DFT results

Compound & Symmetry & Case & Theory & Remark & Change in the rigid work of separation per Pd atom (from the pure crystal's) [eV] & Peak traction (in rigid separation) [GPa] & Relative change in the peak traction (from the pure crystal's) [%] \\
\hline
Ir & Fm$\bar{3}$m, #225 & (111) cleavage through a layer of substitutional Pd on Ir sites, Γ_Pd = 3.91 nm⁻² (1 per 4 primitive 2D cells), cell charge q = 0, cleaved between atomic planes spaced by 2.22 Å & r2SCAN & not checked against measurements & -0.47 & 39.0 & -8.1 \\